Simulation summary

1. CaZn₃O₄ in Pm-3m: a fit to the RPA's screening (on r2SCAN's bands) range-separation parameter μ 1.47 Å⁻¹
2. Chevrel-phase Mo₃Se₄: r²SCAN ΔE_f -0.61 eV atom⁻¹
3. FeAlSi in I4mm: r²SCAN atomic volume 12.1 Å³/atom
4. La₃AgSn₃ in C2/m, (20-1) slab: r²SCAN WF 2.74 eV
5. MgScCrS₄ in Imma: r²SCAN shear modulus 31 GPa, Young's modulus E 82 GPa
6. Mg₂₇Se₂₆S in Fm-3m: r2SCANh theoretical band gap with SOC 2.89 eV, mass per unit volume 4.15 g/cc, energy above the convex hull of competing phases 12 meV/atom
7. Zn3BeTe4 in P-43m, (331) surface: r2SCAN+rVV10 surface energy 0.58 J/m^2
8. BaCu₂Ga in R-3m, (11-26) slab: PBEsol WF 3.03 eV
9. PrRh₂Zn₄ in I4/mmm: r²SCAN ΔE_f -0.43 eV atom⁻¹
10. PdSnS in P213, neutral Sn vacancy, Sn-rich: r2SCAN+rVV10 defect formation enthalpy ΔH_f 3.51 eV
11. Ca₂ZnAsN in P4/mmm: r2SCAN+rVV10 net magnetic moment μ 0.00 μB/atom
12. Pt3O4 in Pm-3n: r²SCAN shear modulus 63 GPa, Young's modulus E 173 GPa
13. LiTi₃N₄ in Cmmm: r²SCAN ΔE_f -1.72 eV atom⁻¹
14. ordered Ta₃W₁.₅Mo₀.₅ in P2₁/m: r²SCAN theoretical band-gap energy 0.00 eV
15. Cd₂ZnS₃ in Cmc2₁: G0W0@r2SCAN quasi-particle gap from single-shot GW 2.76 eV
16. MgZr₃O in Cmcm: r²SCAN atomic volume 18.5 Å³/atom
17. Zr₅TaSi₄ in P4/m, (100) slab: r2SCAN+rVV10 WF 3.63 eV
18. Cu2CdGeTeSe3 in Cm, (001) surface: r²SCAN (remark: may be polar) surface energy 0.72 J/m^2
19. AgZn₃GaSe₅ in P1: r²SCAN ΔE_f -0.71 eV atom⁻¹
20. B20 CoSi in P213, interstitial C: PBEsol binding energy of an extra carbon atom to the host lattice -4.26 eV, ΔV on adding one C atom 9.0 Å3, net cell magnetic moment change ΔM for one added C atom 0.00 Bohr magnetons
21. MgSn(BO₃)₂ in R-3: HSE06 theoretical minimum direct band gap 6.00 eV
22. 6H-perovskite Ba₃NiIr₂O₉: r²SCAN theoretical band-gap energy 0.00 eV
23. Fe₃Al₂Ge in P6₃/mmc, (11-22) slab: r2SCAN+rVV10 WF 4.34 eV
24. Dy₃Se₄ in I-43d, (111) slab: r2SCAN+rVV10 (remark: perhaps lowered by a distortion) surface energy 0.76 J/m^2